Simulation summary

palmierite (K2Pb(SO4)2), barium substituting for potassium (Ba_K) by r2SCAN with HSE06 band edges (remark: further charges may be stable) -> donor level (0/+) above Ev 5.00 eV, donor level (0/+) below Ec 1.07 eV
hexagonal La2O3, nitrogen-hydrogen pair (N_O–H_i) by DFT-r2SCAN -> metastable transition level (3+/4+) above Ev 0.69 eV, metastable donor level (0/+) above Ev 0.47 eV, metastable acceptor level (−/0) above Ev 4.13 eV, metastable double acceptor level (2−/−) above Ev 2.55 eV